DFT results

| Formula | Space group | Case | Theory | Remark | Result |
|---|---|---|---|---|---|
| WSe₂(1L)/In₂S₃(1L) stack (polar In₂S₃, α-In₂Se₃ prototype) | - | √3×√3 polar layer rotated 30° and strained to the 2×2 WSe₂ lattice, octahedrally coordinated side toward the overlayer, polarization away from it | optB86b-vdW | not checked against measurements; rough, as the gap is nearly or fully closed | VBM energy with the top-side vacuum level set to zero -5.273 eV; CB edge position vs. top vacuum level -5.278 eV |
| dissociative electron ionisation of an isolated Ge(NCO)₄ molecule into Ge(NCO)₃⁺, neutral NCO and 2 outgoing electrons | - | - | PBE0-D3(BJ)//ωB97X-D3(BJ) | not checked against measurements | thermochemical reaction threshold ΔE(0 K) 12.14 eV |
| the gas-phase reaction SnCl4(thf) → SnCl4 + THF | - | thf: tetrahydrofuran | PBE0-D3(BJ) | - | Sn-O bond distance to the departing ligand in the reactant complex 2.364 Å; total Mayer-Wiberg bond order to the leaving ligand 0.23; relaxed force constant (1/compliance constant) of the scissile bond 40 N/m; Q_Bader(L), L = leaving ligand, reactant geometry 0.06 e; electronic dissociation energy to frozen fragments 93 kJ/mol |
| β-Si3N4(0001) with 6.0 NH2 and 6.0 NH per nm² | - | band of the rock of CH3 bonded to Si (the highest in wavenumber of 3 such; 2 modes per cell) at the reacting site after the step N-H* + SiMe3Cl → N-SiMe2Cl* + CH4, 1.5 nm² cell | r²SCAN+rVV10 | such values missed their lab check in r2SCAN+rVV10; the product may have lower forms | intensity-weighted harmonic frequency ΣI_iω_i/ΣI_i 842 cm^-1 |
| wurtzite AlN with Zn on 16.7% of the cation sites and Ti on 16.7% of the cation sites | - | (0001) film at +2% biaxial strain, one quasi-random Al32Zn8Ti8N48 cell | r2SCAN meta-GGA | not checked against measurements | longitudinal sound velocity v33^D 8.62 km s⁻¹ |
| clean Ru(0001) | - | reaction Ru(tmm)(CO)3 → Ru(tmm)(CO)2* + CO* (Ru(tmm)(CO)3 = tricarbonyl(trimethylenemethane)ruthenium) at a full inhibitor layer of butanal (bound by butanal → C4H7O* + ½ H2; 3.8 per nm²), cell footprint 1.57 nm² | optB88-vdW//r²SCAN+rVV10 | not checked against measurements; the inhibitors move aside, over an unknown barrier | energy of the adsorbed products relative to the separated reactants -0.57 eV |
| amorphous In-Ga-Zn-O (In:Ga:Zn = 1:1:2) | - | In atom (bonded to 6 O; 3.77 Å from the defect) at interstitial H (charge +1; as a hydroxyl; nearest metals Ga at 2.3 Å, Zn at 2.4 Å, Ga at 2.7 Å, Zn at 2.9 Å and Ga at 3.6 Å) | LAK on r²SCAN geometries | such values missed their lab check, which had only other elements; a learned potential made the glass | ¹¹⁵In NMR quadrupolar coupling parameter C_Q -165 MHz |
| amorphous SiO₂ surface with an OH density of 4.1 nm⁻² | - | reaction [C4H12NSi]* + Ru(chd)(CO)3 → [C4H12NSi]Ru(chd)(CO)2* + CO (Ru(chd)(CO)3 = tricarbonyl(1,3-cyclohexadiene)ruthenium) at a full inhibitor layer of bis(dimethylamino)dimethylsilane (bound by SiMe2(NMe2)2 + H* → SiC4H12N* + C2H7N; 2.1 per nm²), cell footprint 1.45 nm² | r²SCAN+rVV10 | not checked against measurements; an unconfirmed saddle; one patch of a glass that a learned potential made; the slab has a lower form | TS energy relative to separated reactants 1.22 eV; activation barrier from the adsorbed state 1.96 eV |
| gaseous NtBu⁻ | - | doublet, anion of: tert-butylnitrene | ωB97X-D3(BJ) | - | Hirshfeld q_min(CH₃) -0.13 e; most positive Hirshfeld fragment charge of any CH₃ unit -0.08 e; q_Hirshfeld of the C atom not bonded to H -0.10 e; q_Hirshfeld(N) -0.58 e; lowest CH₃ group spin population (Hirshfeld) 0.01; highest integrated spin density on one CH₃ moiety (Hirshfeld partitioning) 0.07 |
| intermediate of the gas-phase ligand exchange Ti(N(CH3)2)4 + AlH(CH3)2 → TiH(N(CH3)2)3 + Al(N(CH3)2)(CH3)2 | - | singlet, both breaking and forming bonds present | r²SCAN-D4//ωB97X-D3(BJ) | not checked against measurements | enthalpy change from the free reactants at 298 K -131.6 kJ/mol |
| ZB GaAs | - | Sb-on-Ga substitution, N_defect = 1e20 cm^-3, charge state +2, free-carrier scattering omitted | HSE06 (partly with r²SCAN force constants) + T-matrix and Boltzmann transport | the same calculation in r2SCAN missed its lab check on dopants that give free carriers; the defect's scattering is probably a little low; the change in the bonds probably reaches beyond the atoms calculated; from a small supercell, whose images affect the defect strongly | mean phonon-defect scattering rate τ⁻¹ at 0.5 THz from the force-constant perturbation VK alone 0.0045 ns⁻¹; mean phonon-defect scattering rate τ⁻¹ at 1 THz from the force-constant perturbation VK alone 0.087 ns⁻¹; mean phonon-defect scattering rate τ⁻¹ at 1.5 THz from the force-constant perturbation VK alone 0.57 ns⁻¹; mean phonon-defect scattering rate τ⁻¹ at 2 THz from the force-constant perturbation VK alone 7.5 ns⁻¹; mean phonon-defect scattering rate τ⁻¹ at 3 THz from the force-constant perturbation VK alone 16 ns⁻¹; mean phonon-defect scattering rate τ⁻¹ at 4 THz from the force-constant perturbation VK alone 2.5 ns⁻¹ |
| reaction Mo((CH3)3CN)2(N(CH3)2)2* → Mo(CH3C(CH2)(CH3)N)((CH3)3CN)(N(CH3)2)2* + H* on Mo(321) | - | - | optB88-vdW//rev-vdW-DF2 | the same calculation in rev-vdW-DF2 missed its lab check | forward barrier Ea,fwd, referenced to the adsorbed reactant 0.62 eV; saddle-point energy with respect to the gaseous reactant -4.05 eV |
| the gas-phase dissociative electron attachment e⁻ + SnH2(PH3) → SnH(PH3)⁻ (as loosely held pieces) + H | - | - | r²SCAN-D4//ωB97X-D3(BJ) | not checked against measurements; a ground state's spin is unsure | thermochemical reaction threshold ΔE(0 K) 1.81 eV |
| electron-impact fragmentation of HfCl(OH)₃ gas into the positive ion HfCl(OH)₂⁺ and the negative ion OH⁻ | - | - | PBE0-D3(BJ)//ωB97X-D3(BJ) | not checked against measurements | thermochemical reaction threshold ΔE(0 K) 10.83 eV |
| Al(CH₃)Cl(a) → AlCl(a) + CH₃(a) on the nickel (111) surface | - | - | harmonic transition-state theory on RPBE//rev-vdW-DF2 | - | log10(kf/s⁻¹) at 200 °C 7.6; log10(kf/s⁻¹) at 300 °C 8.3; log10(kf/s⁻¹) at 400 °C 8.9; log10 of the reverse rate coefficient in s⁻¹ per surface site at 300 °C, for unit coverages of the reacting species 9.1 |
| reaction Ti(CH3CH(CH3)O)3* → Ti(CH3CH(CH3)O)2* + CH3CH(CH3)O* on Si-terminated C49-TiSi2(021) (axes a < c < b) | - | - | r²SCAN+rVV10//rev-vdW-DF2 | this method puts whole depositions too far uphill; the surface itself rearranges | energy of reaction with all species adsorbed separately -0.56 eV |
| monoclinic (P21/c) Hf₀.₅Zr₀.₅O₂ where Gd and Ge occupy 12.5% and 6.25% of the cation sites and compensating vacancies occupy 3.12% of the O sites | - | zero external stress, random alloy modelled by one Hf₁₃Zr₁₃Gd₄Ge₂O₆₂ SQS | r2SCAN meta-GGA | not checked against measurements; the cell is held, and may deform if free | orientationally averaged ε∞ 4.54 |
| B-Ta₂O₅ | - | As at an interstitial site | HSE06 hybrid DFT | this charge state isn't settled | shortest As–O bond length, q = -2 2.02 Å |
| the gas-phase dissociative ionization e⁻ + GaHI → GaI + H⁺ + 2 e⁻ | - | - | PBE0-D3(BJ)//ωB97X-D3(BJ) | not checked against measurements | thermochemical reaction threshold ΔE(0 K) 14.70 eV |
| N on O's site in amorphous In-Ga oxide (In:Ga = 1:1) | - | charge 0, with N bonded to Ga at 1.90 Å, Ga at 1.91 Å, In at 2.19 Å | r2SCAN meta-GGA | a learned potential made the glass | Bader charge on that N atom -1.16 e |
| gas-phase reaction Sc(iBu)Cl2 → ScCl2 + iBu | - | - | a collision-limit estimate on CCSD(T)//PBE0-D3(BJ) | not checked against measurements | log10 of the upper-bound first-order rate constant (s⁻¹) in the high-pressure limit at 200 °C -14.0; log10 of the upper-bound first-order rate constant (s⁻¹) in the high-pressure limit at 300 °C -8.1; log10 of the upper-bound first-order rate constant (s⁻¹) in the high-pressure limit at 400 °C -3.9 |
| h-BN | No. 194 | H at an interstitial site, at the measured lattice, charge 0, spin 1/2, about C3v symmetry, nucleus: B with 1 H at 1.37 Å and 3 N at 1.48 Å, 1.37 Å from the atom with the most spin | DD-PBE0 on HSE06 geometries | this charge is never the stable one | isotropic hyperfine parameter a for ¹¹B -28.3 MHz; A_dip(¹¹B) (A∥ = A_iso + 2A_dip) 8.91 MHz; ¹¹B quadrupolar coupling constant CQ 1.97 MHz; spin density integrated over the atom's Voronoi cell 0.023 electrons |
| Pca2₁ HfO₂ with 3.12% Ba on cation sites, compensated by vacancies on 1.56% of O sites | - | Hf₃₁BaO₆₃ SQS supercell, one configuration, matched to the polar phase's (111) plane at +3% biaxial strain, own lowest-energy orientation | r2SCAN meta-GGA | not checked against measurements | film energy relative to the polar orthorhombic phase (Pca2_1) film 0.0 meV per formula unit |
| aqueous conversion of [In(C4H5O6)(H2O)5]²⁺ (octahedral, singlet, ligand bound by 1 carboxyl O, protonated at alcohol O ×2 and carboxyl O) to [In(C4H5O6)(H2O)4]²⁺ (octahedral, singlet, ligand bound by 1 alcohol OH and 1 carboxyl O, protonated at alcohol O, carboxyl O and coordinated alcohol O) | - | balanced by liquid water; ligand, in any protonation state: L-tartrate | r²SCAN-D4/SMD//B3LYP-D4 with no outer waters | not checked against measurements | Gibbs energy change under standard-state conditions at 25 °C 7.2 kJ/mol |